First-principles data

r2SCAN predicts that TiSi3O8 (C2/m, #12) has a ρ_calc of 4.269 g/cm³, a mean NN distance of 1.786 Å, an a of 8.535 Å, a lattice parameter b of 5.524 Å, a unit-cell edge length c of 4.293 Å and a conventional unit-cell parameter β of 90.89 °.